DFT results

At the AM05 level, the point defect Va_Nb^0 in TiNbB2 (space group Amm2) (28-atom supercell) shows a density of states within about 0.4 eV of the Fermi level of 0.480 states/eV per atom. According to PBE+D3(BJ), CdSn2CuO4 (space group P4mm) has a density of states within about 0.4 eV of the Fermi level of 0.231 states/eV per atom. According to r2SCAN meta-GGA, a vanadium atom occupying a Ti lattice site (next to 3 S and 3 Se) in Ti3SeS2 (space group P-6m2) (16.7% V substitution) has a density of states within about 0.4 eV of the Fermi level of 0.446 states/eV per atom. According to RPBE+D3, In2BAs3 (space group P3m1) (under +3% of biaxial strain in the (0001) plane (on the ordered crystal's own axes)) has a density of states within about 0.4 eV of the Fermi level of 0.084 states/eV per atom. According to rSCAN, SnPbSi3Ge5 (space group Cm) has a density of states within about 0.4 eV of the Fermi level of 0.064 states/eV per atom. At the PW91 level, Ti2SiGe (space group C2/m) shows a density of states within about 0.4 eV of the Fermi level of 0.651 states/eV per atom. According to DFT-LDA, the point defect Ni_Ru in LaRu4P12 (space group Im-3) (site fraction 1/8) has a density of states within about 0.4 eV of the Fermi level of 0.151 states/eV per atom. According to DFT (PBE), the point defect Sb_Sn (next to 2 Si and 2 Sn) in ordered Si0.5Ge0.125Sn0.375 (space group P2) (site fraction 1/12) (remark: doubtful) has a density of states within about 0.4 eV of the Fermi level of 0.147 states/eV per atom. At the DFT (PBEsol) level, the point defect Va_O^0 in silver monoxide (space group P42/mmc) (32-atom supercell) shows a density of states within about 0.4 eV of the Fermi level of 0.428 states/eV per atom. According to optB88-vdW, the point defect Fe_Ni in nickel monoaluminide (space group P4/mmm) (-1% equibiaxial strain parallel to (001), Fe doping level 12.5%) has a density of states within about 0.4 eV of the Fermi level of 0.488 states/eV per atom, a spin polarisation near the Fermi level of -1.23 %, a net spin moment of the cell of 1.016 μB and a largest spin moment on one atom of 0.795 μB. At the DFT-LDA level, L12 Ag3In (space group Pm-3m) (remark: doubtful: the k-mesh, or the interpolation on it, may be too coarse) shows a density of states within about 0.4 eV of the Fermi level of 0.305 states/eV per atom. According to DFT (PBE), the point defect Si_Ti^0 in titanium monosilicide (space group Cmmm) (32-atom supercell) has a density of states within about 0.4 eV of the Fermi level of 0.624 states/eV per atom. According to WC, Sn substituting for Ge (4-fold site) in LaRhGe3 (space group I4mm) (1 in 15) has a density of states within about 0.4 eV of the Fermi level of 0.325 states/eV per atom. At the DFT-LDA level, the point defect Ta_Nb in NbSi3C4 (space group P3m1) (site fraction 1/4) shows a density of states within about 0.4 eV of the Fermi level of 0.252 states/eV per atom. At the DFT (PBEsol) level, Au3Cu3Sn5Bi (space group P3m1) shows a density of states within about 0.4 eV of the Fermi level of 0.358 states/eV per atom. According to r2SCAN meta-GGA, TaNbCN (space group Pmm2) has a density of states within about 0.4 eV of the Fermi level of 0.497 states/eV per atom.